Calculated properties

| formula | method | remark | segregation energy from the same defect in bulk NiSi (negative if bound) [eV] |
|---|---|---|---|
| diffusion of the pair of substitutional Mo and a vacancy on Si sites along the (110) twin boundary in MnP-type NiSi | RPBE | not checked against measurements | -1.72 |